Computed values

Compound  Symmetry  System  Theory  Remark  Result
monoclinic BaCaCu8P4  C2/m  (100) biaxial strain, ε = +1.5%  PET-OMat-S (machine-learned potential)  -  energy relative to the unstrained cell 3.159 meV/atom; mean in-plane stress, positive in tension 2.006 GPa
orthorhombic Cu12Ga3Ge  Fmm2  (100) biaxial strain, ε = +1%  MACE-MPA-0 (machine-learned potential)  -  energy relative to the unstrained cell 1.604 meV/atom; mean in-plane stress, positive in tension 1.977 GPa
tetragonal Ta2Si (ditantalum silicide)  I4/mcm  -1.6% strain applied along the [100] axis  PET-MAD-S 1.6 (machine-learned potential)  -  energy relative to the unstrained cell 3.428 meV/atom; uniaxial stress, positive in tension -4.246 GPa
ScNbMnFe  P42/mmc  +1.5% biaxial strain in the (001) plane  PET-OMat-S (machine-learned potential)  -  energy relative to the unstrained cell 5.809 meV/atom; mean in-plane stress, positive in tension 4.086 GPa
Co3PdNi4  C2/m  -1% biaxial strain in the (100) plane  SevenNet-0 (machine-learned potential)  -  energy relative to the unstrained cell 1.391 meV/atom; mean in-plane stress, positive in tension -1.975 GPa
tetragonal BaCaMnO4  I4mm  +1% strain applied along the [001] axis  MACE-MPA-0 (machine-learned potential)  -  energy relative to the unstrained cell 0.326 meV/atom; uniaxial stress, positive in tension 0.713 GPa
orthorhombic SrMgSn2Se4  Cmmm  (100) biaxial strain, ε = +3%  LAK  -  energy relative to the unstrained cell 14.22 meV/atom; mean in-plane stress, positive in tension 2.670 GPa
hexagonal lanthanum oxysulfide  -  -2% strain applied along the [1-100] axis  DFT (LDA)  -  energy relative to the unstrained cell 3.197 meV/atom; uniaxial stress, positive in tension -2.665 GPa
orthorhombic BaNb2O6 (barium metaniobate)  Pmma  (001) biaxial strain, ε = +2.4%  PET-OMat-S (machine-learned potential)  -  energy relative to the unstrained cell 14.01 meV/atom; mean in-plane stress, positive in tension 6.011 GPa
ZnIn2Se4  R3m  +3% biaxial strain in the (0001) plane, other dimensions held  SevenNet-0+D3(BJ) (machine-learned potential)  -  energy relative to the unstrained cell 13.53 meV/atom; mean in-plane stress, positive in tension 2.618 GPa
stannite-type Cu2CdSiTe4  -  (110) biaxial strain, ε = -2.4%  DFT-PBEsol  -  energy relative to the unstrained cell 10.00 meV/atom; mean in-plane stress, positive in tension -2.419 GPa
ScPt6Ag  P4/mmm  -0.8% biaxial strain in the (001) plane  MACE-MPA-0 (machine-learned potential)  -  energy relative to the unstrained cell 1.364 meV/atom; mean in-plane stress, positive in tension -1.730 GPa
Ruddlesden-Popper strontium orthotitanate  I4/mmm  +1.5% strain applied along the [110] axis  DFT-PBEsol  -  energy relative to the unstrained cell 1.783 meV/atom; uniaxial stress, positive in tension 2.988 GPa
trigonal W2MoS2Se2Te2  P3m1  (0001) biaxial strain, ε = +3%  SevenNet-0+D3(BJ) (machine-learned potential)  -  energy relative to the unstrained cell 24.33 meV/atom; mean in-plane stress, positive in tension 5.994 GPa
hexagonal ZnPo (zinc polonide)  P63mc  (0001) biaxial strain, ε∥ = +3%, ε⊥ = 0  PET-MAD-S 1.6 (machine-learned potential)  -  energy relative to the unstrained cell 16.94 meV/atom; mean in-plane stress, positive in tension 2.656 GPa
CsCl-type PdAl  -  (001) biaxial strain, ε = +0.8%  EAM (force field)  -  energy relative to the unstrained cell -1.738 meV/atom; mean in-plane stress, positive in tension -2.346 GPa
hexagonal YTa7O19 (yttrium heptatantalate)  P-6c2  (0001) biaxial strain, ε = +1%  PET-OMAD-S+D3(BJ) (machine-learned potential)  -  energy relative to the unstrained cell 3.230 meV/atom; mean in-plane stress, positive in tension 4.197 GPa
monoclinic TiVN2  C2/m  +1.5% strain applied along the [001] axis  GFN1-xTB (tight binding)  -  energy relative to the unstrained cell 0.790 meV/atom; uniaxial stress, positive in tension 2.400 GPa
Sr4Sn3O10  I4/mmm  +2.4% biaxial strain in the (100) plane, other dimensions held  DFT-PBEsol  doubtful: two programs disagree under PBEsol  energy relative to the unstrained cell 15.36 meV/atom
laitakarite (Bi4Se3)  R-3m  -1.2% strain applied along the [11-20] axis  r2SCAN+D3(BJ)  -  energy relative to the unstrained cell 0.777 meV/atom; uniaxial stress, positive in tension -0.639 GPa
tetragonal CaFe2Si2  I4/mmm  uniaxial [001] strain of -3%, laterally clamped  DFT (LDA)  doubtful  energy relative to the unstrained cell 7.132 meV/atom; uniaxial stress, positive in tension -5.675 GPa
Hf2Ge  I4/mcm  +3% uniaxial strain along [110], other dimensions held  DFT-r2SCAN  doubtful  energy relative to the unstrained cell 13.25 meV/atom
ScGe2SbTe5  P3m1  +1% biaxial strain in the (0001) plane  rev-vdW-DF2  -  energy relative to the unstrained cell 1.388 meV/atom; mean in-plane stress, positive in tension 0.780 GPa
tetragonal CdSn4Se5  I4/m  (001) biaxial strain, ε = -1.5%  DFT-PBEsol  -  energy relative to the unstrained cell 6.163 meV/atom; mean in-plane stress, positive in tension -2.488 GPa
tetragonal perovskite barium titanium oxide  -  -1.2% strain applied along the [110] axis  DFT (LDA)  -  energy relative to the unstrained cell 1.716 meV/atom; uniaxial stress, positive in tension -3.610 GPa
trigonal RaSb2O6  P-31m  (0001) biaxial strain, ε = +3%  PET-MAD-S 1.6 (machine-learned potential)  -  energy relative to the unstrained cell 19.88 meV/atom; mean in-plane stress, positive in tension 6.424 GPa
rhombohedral AgCO3  R-3c  (0001) biaxial strain, ε = +2%  CHGNet 0.3.0 (machine-learned potential)  -  energy relative to the unstrained cell 1.650 meV/atom; mean in-plane stress, positive in tension 1.332 GPa
monoclinic Ag4SnSiS2Te4  Cm  +2.4% strain applied along the [010] axis  DFT-PBEsol  -  energy relative to the unstrained cell 1.629 meV/atom; uniaxial stress, positive in tension 0.814 GPa
SrGaSiH  P3m1  +2.4% biaxial strain in the (10-10) plane  SOGGA  -  energy relative to the unstrained cell 7.052 meV/atom; mean in-plane stress, positive in tension 2.594 GPa
tetragonal platinum monosulfide  -  (001) biaxial strain, ε = +0.75%  rSCAN  -  energy relative to the unstrained cell 1.021 meV/atom; mean in-plane stress, positive in tension 1.273 GPa
monoclinic Nb3TaVN5  Cm  (001) biaxial strain, ε = -1%  PET-OMAD-S (machine-learned potential)  -  energy relative to the unstrained cell 4.262 meV/atom; mean in-plane stress, positive in tension -6.640 GPa
omega-phase titanium  -  under +3.6% shear between [11-20] and [1-100]  GFN1-xTB (tight binding)  -  energy relative to the unstrained cell 4.009 meV/atom; shear stress 1.918 GPa